When tetragonal Ni3Fe (space group I4/mmm, no. 139) is calculated with r²SCAN (remark: doubtful: it includes the strain energy of another functional's geometry), the relative energy E_rel (reference: R-3m structure) is -89.20 meV atom⁻¹.

We ran PBEsol on rhombohedral ordered Sc0.5Al0.5N (space group R3m, no. 160) (lattice fixed to that of GaAlN2) and found that its calculated direct band gap is 3.103 eV.

We ran LDA on orthorhombic ordered In0.5Ga0.5Te (space group I222, no. 23) and found that its mean atomic volume is 28.2 A^3/atom.

When tetragonal MgZnSi2As4 (space group I-4, no. 82) (-3.6% [110] uniaxial strain, lateral dimensions fixed) is calculated with r²SCAN, the reciprocal of the direction-averaged inverse hole effective mass is 0.266 m0, the energy difference ΔE with respect to the unstrained lattice is 12.45 meV atom⁻¹ and the uniaxial stress (+ tensile, − compressive) is -5.022 GPa.